Calculated properties

Copper substituting for yttrium in bixbyite Y₂O₃ (on Y bonded to 6 O at 2.28 Å on average, magnetization 2 μB per cell at charge +2 and 1 μB per cell at charge +1) was studied in DFT-HSE06 (remark: the same atoms are lower as another defect; the host also self-traps holes; such energies were too low in their lab check), where its optical ionization energy (vertical) for hole detrapping from charge +2 equals 1.56 eV.
The yttrium–vacancy complex (Y_Hf–Va_O) in monoclinic HfO₂ (on O bonded to 3 Hf at 2.08 Å on average, magnetization 0 μB per cell at charge -1 and 1 μB per cell at charge -2) was studied in DFT-HSE06 (remark: the pair isn't bound at some charges; such energies were too low in their lab check), where its vertical electron photoionization energy of the defect in charge state -2 equals 0.94 eV.
Within HISS, tantalum substituting for hafnium in ordered Hf₀.₅Zr₀.₅O₂ in Pc, No. 7 (overall spin moment 2 μB when the defect charge is -1, 1 μB when it is -2) (remark: one charge is never the lowest (negative U); such values missed their lab check) is found to have a vertical electron photoionization energy of the defect in charge state -2 of 2.13 eV.
Within DD-r²SCAN, the germanium–chlorine complex (Ge_Si–Clᵢ) in Si (overall spin moment 0 μB when the defect charge is +1, 1 μB when it is 0) (remark: the pair isn't bound at some charges; such values missed their lab check) is found to have a vertical electron photoionization energy of the defect in charge state 0 of 0.27 eV and a vertical emission energy for radiative hole capture at charge state 0 of 0.88 eV.
Within HISS, the sulfur–zirconium complex (S_O–Zr_Si) in alpha-quartz SiO₂ (overall spin moment 1 μB when the defect charge is -1, 0 μB when it is -2) (remark: it has rearranged away from the named sites; a lower electronic state was found; such values missed their lab check) is found to have a vertical electron photoionization energy of the defect in charge state -2 of 3.42 eV and a vertical emission energy for radiative hole capture at charge state -2 of 5.55 eV.